First-principles data

compound & space group & system & method & DOS near E_F (about ±0.4 eV) [states/eV per atom] \\
\hline
ordered Hf0.75Zr0.25S1.25Te0.75 & #156 & substitutional Br impurity at the Te site (Br(Te)) (site 3 of 3), substituted fraction x = 1/12 & r2SCAN+D3(BJ) & 0.270 \\